Computed values

1. thermal ALD cycle Mo(CO)₆ / purge / H₂ / purge for Mo on Mo(321), doses: 10 Pa for 2 s then 100 Pa for 10 s, with 5 s purges: a mean-field microkinetic model on r2SCAN+rVV10//rev-vdW-DF2 (worse than guessing on published processes) (remark: this model missed its lab check; every site acts as a step edge in the model; the model has no sink for the precursor's carbon, so any that stays limits growth; saturation is unsure, as dense layers rebuild the surface; unlimited, CVD-like growth from an endless supply of gas; not yet steady) net Mo gain per ALD cycle at a substrate temperature of 300 °C 240 atoms/nm²
2. SiO₂ on polar 4H-SiC surfaces, Si atom (bonded to 3 C at 1.85 to 1.88 Å and 1 P at 2.18 Å; bonded to the added P; 1.4 Å into the 4H-SiC from the interface at the C face (000-1) of 4H-SiC) at a C dangling bond (backed by three Si) with P in place of the C (charge 0; 0.3 Å into the 4H-SiC from the interface at the C face (000-1) of 4H-SiC) in a stack: r2SCAN ΔSCF on HSE06 geometries (remark: atoms' shifts narrowly missed their lab check; one small model of the interface; the frozen core made Si's shifts 12% too large in test molecules) Si 2p BE shift (reference: mean peak position inside defect-free 4H-SiC) -0.08 eV
3. AlSb (F-43m) with Te on 1.56% of the Sb sites (2.7×10²⁰ cm⁻³), periodic array of neutral dopants, at the undoped r2SCAN+rVV10 lattice, no spin-orbit coupling: LAK on r2SCAN geometries (remark: not checked against measurements) EF − EC (undoped host with the same number of electrons in jellium) 0.112 eV
4. the gas-phase ligand exchange ScCp2Cl + Zn(C2H5)2 → Sc(C2H5)Cp2 + Zn(C2H5)Cl: collision-limit rate theory on r2SCAN-D4//ωB97X-D3(BJ) (remark: not checked against measurements; no saddle was found, and the real rate may be far lower) decadic logarithm of an upper limit on the reaction rate constant in cm³ per molecule per second at 100 °C in the high-pressure limit -18.6, decadic logarithm of an upper limit on the reaction rate constant in cm³ per molecule per second at 200 °C in the high-pressure limit -16.8, decadic logarithm of an upper limit on the reaction rate constant in cm³ per molecule per second at 300 °C in the high-pressure limit -15.6, decadic logarithm of an upper limit on the reaction rate constant in cm³ per molecule per second at 400 °C in the high-pressure limit -14.8
5. ordered Hf₀.₅Zr₀.₅O₂ in Pc, tantalum–vacancy defect pair (Ta_Hf–V_O), polar orthorhombic phase, Hf and Zr in alternate (001) planes, charge -3, on the O site with 2 Zr at 2.04 to 2.16 Å and 1 Hf at 2.13 Å, atom: Zr with 6 O at 2.20 to 2.48 Å and 1 Ta at 2.79 Å, 1.8 Å from the defect: PBEsol ΔSCF on r2SCAN geometries (remark: such values missed their lab check, which had only other elements; less sure, as charge may have moved towards the hole) Zr 3d XPS chemical shift relative to the defect-free host -2.54 eV
6. 3C-GaP, cerium dopant on a gallium site (Ce_Ga): r2SCAN with HSE06 band edges (remark: not checked against measurements) highest thermodynamically stable charge state 1 e, q_min (lowest stable charge state) 0.00 e
7. amorphous In-Zn oxide (In:Zn = 2:1), 11 non-hydroxyl O atoms (those within 4 Å of the defect) at interstitial H (charge +1; as a hydroxyl; nearest metals In at 2.5 Å, In at 2.6 Å, Zn at 2.7 Å, In at 2.8 Å and Zn at 2.9 Å): DFT-r2SCAN (remark: not checked against measurements; a learned potential made the glass; without the cell's charged background, about 0.2 eV higher per unit of positive charge) site-averaged initial-state O 1s CLBE shift relative to the same sites without the defect 0.03 eV
8. GaN (wurtzite), Li content 8.33% and Zr content 16.7% of cation sites, fully relaxed, single Ga₃₆Zr₈Li₄N₄₈ SQS, single domain: DFT (LDA) (remark: not checked against measurements) piezoelectric tensor element e33 1.94 C/m2, piezoelectric tensor element e31 -0.46 C/m2, piezoelectric tensor element e15 -0.34 C/m2, effective e31 of a clamped film -1.32 C/m2